Experiment gives unstrained WS2 (3R, R3m) a smallest direct gap of 2.06 eV (77 K, A exciton transition energy, exciton binding not added).
Task: estimate the GFN1-xTB (tight binding) result for rhombohedral WS2 (+4.5% (0001) biaxial strain, out-of-plane dimension fixed) (remark: doubtful: it relaxed to a cell whose proportions differ from the given one's by over 8%).
Answer: computed lowest direct band-gap energy E_dir 1.539 eV